First-principles data

Formula  Space group  Case  Method  Remark  Result
CuNiSe2  P-1  (010) surface  RPBE  -  energy of adsorption of OH (GGA-RPBE) 1.01 eV; energy of adsorption of OOH (GGA-RPBE) 4.25 eV; ΔE_OH* − ΔE_OOH* calculated with RPBE -3.246 eV
(102)-oriented famatinite Cu₃SbS₄ surface  No. 121  -  RPBE  relaxed again to a volume 9% larger than its try's  energy of adsorption of OH (GGA-RPBE) 0.79 eV; energy of adsorption of OOH (GGA-RPBE) 4.12 eV; ΔE_OH* − ΔE_OOH* calculated with RPBE -3.329 eV
Tm3Ir2Cd  P4/mmm  (001) surface  RPBE  -  energy of adsorption of OH (GGA-RPBE) -1.89 eV; energy of adsorption of OOH (GGA-RPBE) 3.35 eV; ΔE_OH* − ΔE_OOH* calculated with RPBE -5.236 eV
(11-20)-oriented Sc₃Cu₂Ga surface  No. 164  -  RPBE  -  energy of adsorption of OH (GGA-RPBE) -2.20 eV; energy of chlorine adsorption with the revised Perdew–Burke–Ernzerhof (RPBE) functional -2.53 eV; DFT-RPBE adsorption energy of atomic chlorine minus that of OH -0.329 eV